DFT results

We ran r²SCAN+rVV10 on 1L-YOI/1L-ZrNBr and found that its binding energy is 11.8 meV/Å², its spacing is 3.71 Å and its interface dipole is 0.00743 eV.
We ran r²SCAN+rVV10 on 1L-HfNCl/1L-PtTeS and found that its binding energy is 13.3 meV/Å², its spacing is 3.34 Å and its interface dipole is -0.125 eV.